First-principles data

F-43m AlP(110) on R-3 ZnPtF6(01-12)
functional: r2SCAN+rVV10
work per unit area to separate the interface into two free surfaces: 1.04 J m⁻²
minimum distance across the interface d_min: 1.73 angstrom
interface dipole Δ: -1.78 eV

BaS(100) on a Ca4Bi2O(001) substrate
functional: r2SCAN+rVV10
work per unit area to separate the interface into two free surfaces: 1.02 J m⁻²
minimum distance across the interface d_min: 2.86 angstrom
interface dipole Δ: -1.52 eV